First-principles data

Q: What does HSE06 give for sodium yttrium sulfide (NaYS$_{2}$) (space group I4$_{1}$/amd, tetragonal) (remark: doubtful: it includes the strain energy of another functional's geometry)?
A: The E$_{f}$ is -2.0 eV/atom.

Task: estimate the HSE06+D3(BJ) result for PoTeSe$_{4}$ (space group C2, monoclinic).
Answer: E$_{f}$ 0.0 eV/atom

Q: What does PBEsol give for Fr$_{2}$Li$_{3}$Br$_{5}$ (francium lithium bromide) (space group C2/m, monoclinic)?
A: The E$_{f}$ is -1.7 eV/atom.

Task: estimate the LAK result for HfZrTi2Nb2N6 (space group Amm2) (remark: doubtful: it includes the strain energy of another functional's geometry).
Answer: E$_{f}$ -1.5 eV/atom